Q: What does MACE-MPA-0 (machine-learned potential) give for Ga4Al3PAs6 in R3m?
A: The elastic modulus C$_{44}$ is 31.19 GPa, the ν$_H$ is 0.293, the hardness (Vickers, empirical estimate) is 5.469 GPa, the polycrystalline longitudinal elastic wave velocity v$_l$ is 5.357 km/s, the v$_t$ (polycrystal) is 2.898 km/s and the Debye characteristic temperature from elastic data is 338.0 K.

Task: estimate the PET-OMat-S (machine-learned potential) result for tetragonal LaCo$_2$SiAs in I4mm, tetragonal.
Answer: elastic modulus C$_{44}$ 83.66 GPa, ν$_H$ 0.255, polycrystalline longitudinal elastic wave velocity v$_l$ 5.205 km/s, v$_t$ (polycrystal) 2.986 km/s and Debye characteristic temperature from elastic data 386.6 K

Task: estimate the MACE-MPA-0 (machine-learned potential) result for trigonal CsLuCdBr$_6$ in P312, trigonal.
Answer: elastic modulus C$_{44}$ 4.58 GPa, ν$_H$ 0.302, polycrystalline longitudinal elastic wave velocity v$_l$ 2.159 km/s, v$_t$ (polycrystal) 1.150 km/s and Debye characteristic temperature from elastic data 109.7 K

Task: estimate the PET-OMat-S (machine-learned potential) result for In3GaSb4 in I-42m.
Answer: elastic modulus C$_{44}$ 26.00 GPa, ν$_H$ 0.281, hardness (Vickers, empirical estimate) 2.854 GPa, polycrystalline longitudinal elastic wave velocity v$_l$ 3.400 km/s, v$_t$ (polycrystal) 1.876 km/s and Debye characteristic temperature from elastic data 190.6 K